Calculated properties

Formula & Case & Functional & Remark & Result \\
\hline
O2 on S's site in free-standing monolayer 1T-HfS2 & - & hybrid DFT (HSE06) & the same atoms are lower as another defect; a charge is only barely stable; such values missed their lab check & transition level above valence band (+2/0) 0.02 eV; transition level below conduction band (+2/0) 2.16 eV; transition level relative to the vacuum level (+2/0) -7.03 eV \\
otherwise H-covered 4H-SiC(11-20) & reaction Br* + H* → HBr(g) (recombinative desorption) at two bonded surface atoms (Si-Br and C-H), 1.07 nm² cell & transition-state theory on HSE06-D3(BJ)//r²SCAN+rVV10 & r2SCAN+rVV10 missed its lab check on barriers; the products lie above the transition state; the saddle may be that of another motion & log10 of the rate constant of crossing the barrier in s⁻¹ (1100 °C) 1.4; log10 of the rate constant of crossing the barrier in s⁻¹ (1350 °C) 3.5; log10 of the rate constant of crossing the barrier in s⁻¹ (1600 °C) 5.1 \\